PBEsol+DMFT predicts that rhombohedral Cu1 O2 Pd1 (R-3m, No. 166) has a largest screened d-shell local moment in the paramagnetic phase of 0.704 μB, a maximum instantaneous local moment of a d shell of 1.126 μB and an effective mass enhancement of 2.334.

PBEsol+DMFT gives tetragonal Ge2 Rh2 Sr1 (I4/mmm, No. 139) a largest screened d-shell local moment in the paramagnetic phase of 0.000 μB, a maximum instantaneous local moment of a d shell of 1.164 μB and an effective mass enhancement of 1.050.

PBEsol+DMFT predicts that B2 CoAl (Pm-3m) has a largest screened d-shell local moment in the paramagnetic phase of 0.144 μB, a maximum instantaneous local moment of a d shell of 1.314 μB and an effective mass enhancement of 1.381.

PBEsol+DMFT gives tetragonal Pd4 Ru1 Ti3 (P4/mmm, No. 123) a largest screened d-shell local moment in the paramagnetic phase of 0.151 μB, a maximum instantaneous local moment of a d shell of 1.596 μB and an effective mass enhancement of 1.136.

PBEsol+DMFT gives tetragonal Cr1 O2 Sb2 Te3 (I4/mmm, No. 139) (on the lattice of Sb2CrO2Se3) a largest screened d-shell local moment in the paramagnetic phase of 3.194 μB and a maximum instantaneous local moment of a d shell of 3.451 μB.

PBEsol+DMFT predicts that orthorhombic Ag2 Cd1 S2 Te2 Ti1 (Fmm2, No. 42) has a largest screened d-shell local moment in the paramagnetic phase of 0.000 μB and a maximum instantaneous local moment of a d shell of 1.504 μB.

PBEsol+DMFT predicts that orthorhombic Fe4 Ge1 Si3 Y2 (Amm2, No. 38) (-2.4% biaxial strain in the (001) plane) has a largest screened d-shell local moment in the paramagnetic phase of 0.422 μB, a maximum instantaneous local moment of a d shell of 1.732 μB and an effective mass enhancement of 1.471.

PBEsol+DMFT predicts that HfRuNiSi2 (I-4m2) has a largest screened d-shell local moment in the paramagnetic phase of 0.063 μB, a maximum instantaneous local moment of a d shell of 1.397 μB and an effective mass enhancement of 1.094.

PBEsol+DMFT predicts that orthorhombic Al2 Mg2 Mn1 Ru1 (Cmmm, No. 65) has a largest screened d-shell local moment in the paramagnetic phase of 2.763 μB and a maximum instantaneous local moment of a d shell of 3.035 μB.

PBEsol+DMFT gives monoclinic Al3 Ni1 (C2/m, No. 12) a largest screened d-shell local moment in the paramagnetic phase of 0.056 μB, a maximum instantaneous local moment of a d shell of 0.968 μB and an effective mass enhancement of 1.112.

PBEsol+DMFT gives rhombohedral Ru1 Ta2 W4 (R-3m, No. 166) a largest screened d-shell local moment in the paramagnetic phase of 0.063 μB, a maximum instantaneous local moment of a d shell of 1.527 μB and an effective mass enhancement of 1.028.

PBEsol+DMFT gives tetragonal Mn3Ga (-2% uniaxial strain along [001]) a largest screened d-shell local moment in the paramagnetic phase of 2.893 μB and a maximum instantaneous local moment of a d shell of 3.243 μB.

PBEsol+DMFT predicts that monoclinic O8 Ru4 Ti1 (C2/m, No. 12) has a largest screened d-shell local moment in the paramagnetic phase of 0.436 μB, a maximum instantaneous local moment of a d shell of 1.677 μB and an effective mass enhancement of 1.365.

PBEsol+DMFT predicts that rhombohedral Ba2 In1 O8 Rh3 (R3m, No. 160) has a largest screened d-shell local moment in the paramagnetic phase of 0.000 μB and a maximum instantaneous local moment of a d shell of 1.006 μB.

PBEsol+DMFT gives orthorhombic Mo1 N2 Zr1 (Pmmn, No. 59) a largest screened d-shell local moment in the paramagnetic phase of 0.322 μB, a maximum instantaneous local moment of a d shell of 1.698 μB and an effective mass enhancement of 1.276.

PBEsol+DMFT predicts that CuAl2-type Zr2Ni (+1.5% uniaxial strain along [110]) has a largest screened d-shell local moment in the paramagnetic phase of 0.037 μB, a maximum instantaneous local moment of a d shell of 1.038 μB and an effective mass enhancement of 1.049.